Computed values

* SnSiO4 (Cmmm), at 5 GPa: LDA calculated smallest direct gap 2.373 eV
* AgGa3As2S2 (P-4m2): LDA (remark: doubtful: the gap is so narrow that the bands may be crossed or inverted) calculated smallest direct gap 0.016 eV
* AlNbO4 (Cmmm), under biaxial strain of +2% in the (100) plane: HSE06 calculated smallest direct gap 3.165 eV, energy relative to the unstrained cell 14.33 meV/atom, mean in-plane stress, positive in tension 11.25 GPa
* LiTaN2 (I-42d), lattice parameters set to LiVN2 values: HSE06 calculated smallest direct gap 3.678 eV
* HfSeTe (P6_3mc): HSE06+D3(BJ) (remark: doubtful: the gap is so narrow that the bands may be crossed or inverted) calculated smallest direct gap 1.212 eV
* MgCN2 (Pnma): DD-r²SCANH calculated smallest direct gap 7.226 eV
* zinc-blende AlAs: r²SCAN+D3(BJ) calculated smallest direct gap 2.732 eV; vs experiment: smallest direct gap 3.14 eV (zincblende, 300 K, transmission)
* SrSn3S4 (R-3m): mTASK calculated smallest direct gap 1.016 eV
* ordered Mg0.75Zn0.25O (P-43m), at p = 16 GPa: DD-r²SCANH calculated smallest direct gap 6.572 eV
* InGa5As6 (P-4m2): HSEsol calculated smallest direct gap 0.981 eV
* Cd6Te5Se (Cm), +0.75% biaxial strain in the (010) plane: r2SCAN calculated smallest direct gap 0.912 eV
* CsInBr2 (R-3m), (0001)-plane biaxial strain: +2.25%, cell clamped out of plane: WC calculated smallest direct gap 2.893 eV
* α-Ga2O3 (R-3c): HSE06 calculated smallest direct gap 4.805 eV; vs experiment: smallest direct gap 5.3 eV (α (corundum))
* CuAgZnGeS4 (I-4), +3.38% shear, axes [110] and [001]: HSE06 calculated smallest direct gap 1.602 eV, energy relative to the unstrained cell 2.648 meV/atom, shear stress 1.234 GPa
* Mg2BeS3 (Cc): r²SCAN+D3(BJ)-ATM calculated smallest direct gap 4.053 eV
* In3Ga2AsSb4 (R3m), -2.25% strain along the [0001] axis, no transverse cell relaxation: HISS+SOC calculated smallest direct gap 0.305 eV, energy relative to the unstrained cell 5.873 meV/atom, uniaxial stress, positive in tension -2.760 GPa